Simulation summary

crystal; space group; system; method; remark; result
lithium carbodiimide; I4/mmm; under biaxial strain of +1% in the (001) plane, other dimensions fixed; r2SCAN meta-GGA; -; "harmonic mean of the directional hole effective masses 1.167 m₀; strain energy 0.628 meV per atom; avg. in-plane stress (+ = tension) 0.980 GPa"
C6H10F6N2Si; P2/c; -; r²SCAN+rVV10; doubtful; harmonic mean of the directional hole effective masses 5.379 m₀
Al1 As3 Ga4 P2; Imm2; +1.2% biaxial strain parallel to (010); r2SCAN meta-GGA; -; "harmonic mean of the directional hole effective masses 0.199 m₀; median optical excitation energy 4.599 eV; strain energy 3.189 meV per atom; avg. in-plane stress (+ = tension) 2.021 GPa"
Ag2 Ca1 Sn1 Te4; I-42m; -; DFT (PBEsol); -; harmonic mean of the directional hole effective masses 0.238 m₀